Formula; Symmetry; Case; Theory; Remark; Surface energy [J/m2]
KInBr3; P-3; (11-20) surface; r2SCAN+rVV10; -; 0.22
Cu2GeSe2S; Cmc21; (001) surface; r2SCAN+rVV10; may be polar; 0.49
La2PdCu5; Cmcm; (041) surface; DFT-r2SCAN; perhaps lowered by a distortion; 1.09
Nb5Si3B; P63/mcm; (11-22) surface; DFT-PBEsol; -; 2.66